Calculated properties

## Bi12RuO20 (space group I23)
HSE06 results
computed electronic band gap: 2.1 eV